Calculated properties

formula  space group  case  method  cell volume per atom [Å³/atom]
ThCo2Ge2  P4/nmm  spins alternating (110) planes  PBEsol  16
NaLa2FeO6  R-3, No. 148  -  SevenNet-0 (machine-learned potential)  13
TaNbSe5  Cm  +3% uniaxial strain along [001]  MACE-MPA-0 (machine-learned potential)  35
Ti3Ni3B  Fd-3m, No. 227  -  PBE  13